CoMn2Ni (space group P4/mmm); DFT (LDA) (remark: not the ground state; doubtful; without LO-TO splitting); top optical phonon 289 cm⁻¹
FeNi<sub>2</sub>Te<sub>4</sub> (space group C2/m), at 7.5 GPa; DFT (PBEsol) (remark: without LO-TO splitting); top optical phonon 246 cm⁻¹
NbZr2TiN4 (space group Pmm2); SevenNet-l3i5 (machine-learned potential) (remark: without LO-TO splitting); top optical phonon 746 cm⁻¹
W3Si4 (space group I4/mmm); PET-OMat-S (machine-learned potential) (remark: without LO-TO splitting); top optical phonon 413 cm⁻¹
CsTlIn<sub>2</sub>Br<sub>4</sub> (space group P2/m); DFT (PBEsol) (remark: without LO-TO splitting); top optical phonon 100 cm⁻¹
GaAl2P3 (space group P3m1), -3.6% biaxial strain in the (0001) plane; DFT (r2SCAN) (remark: without LO-TO splitting); top optical phonon 474 cm⁻¹
HfNbRu2N4 (space group P3m1); DFT (PBEsol) (remark: without LO-TO splitting); top optical phonon 640 cm⁻¹
L12 Fe<sub>3</sub>Ga, -2% biaxial strain in the (001) plane; DFT (PBEsol) (remark: without LO-TO splitting); top optical phonon 313 cm⁻¹
Y<sub>2</sub>N (space group R-3m); DFT (r2SCAN) (remark: without LO-TO splitting); top optical phonon 375 cm⁻¹
Ba<sub>4</sub>Au<sub>4</sub>BiSb<sub>3</sub> (space group P-43m); hybrid DFT (HSE06) (remark: without LO-TO splitting); top optical phonon 121 cm⁻¹
chalcopyrite CuGaSe2 (space group I-42d); DFT (PBEsol) (remark: without LO-TO splitting); top optical phonon 244 cm⁻¹ [expt.: highest zone-centre phonon 273 cm⁻¹ (chalcopyrite, single crystal, E mode, Raman)]
La<sub>2</sub>S<sub>3</sub> (space group P-3m1); DFT (PBEsol) (remark: without LO-TO splitting); top optical phonon 267 cm⁻¹
LuAl<sub>2</sub>Si<sub>2</sub> (space group P-3m1); rev-vdW-DF2 (remark: without LO-TO splitting); top optical phonon 377 cm⁻¹
In<sub>2</sub>Al<sub>2</sub>P<sub>3</sub>Sb (space group Pmm2); DFT (PBEsol) (remark: without LO-TO splitting); top optical phonon 397 cm⁻¹
Y<sub>2</sub>AgSn (space group Fm-3m); DFT (LDA) (remark: without LO-TO splitting); top optical phonon 160 cm⁻¹
MgAg<sub>2</sub>SiTe<sub>4</sub> (space group I-4); PET-OMat-S (machine-learned potential) (remark: without LO-TO splitting); top optical phonon 327 cm⁻¹
NaInP2Se3S3 (space group P1); PET-OMat-S+D3(BJ) (machine-learned potential) (remark: without LO-TO splitting); top optical phonon 547 cm⁻¹
cinnabar-type HgO, +3% biaxial strain in the (11-20) plane; rVV10 (remark: without LO-TO splitting); top optical phonon 525 cm⁻¹
HfNi<sub>2</sub>Si<sub>2</sub> (space group I4/mmm); PET-OMat-S (machine-learned potential) (remark: without LO-TO splitting); top optical phonon 504 cm⁻¹
theta-TaN (space group P-6m2); PET-MAD-S 1.6 (machine-learned potential) (remark: without LO-TO splitting); top optical phonon 499 cm⁻¹
BaSrCa<sub>2</sub>Sb<sub>2</sub>O (space group I4mm); SevenNet-0 (machine-learned potential) (remark: without LO-TO splitting); top optical phonon 233 cm⁻¹
Rh<sub>2</sub>PdAl (space group P4/mmm), on the lattice of Rh2CuAl; HISS (remark: without LO-TO splitting); top optical phonon 318 cm⁻¹
Ta3AlC2 (space group P63/mmc), +0.5% uniaxial strain along [0001]; PET-OMAD-S (machine-learned potential) (remark: without LO-TO splitting); top optical phonon 654 cm⁻¹
Zn<sub>2</sub>SnTe<sub>2</sub>Se<sub>2</sub> (space group P2), at 6 GPa; N12 (remark: without LO-TO splitting); top optical phonon 240 cm⁻¹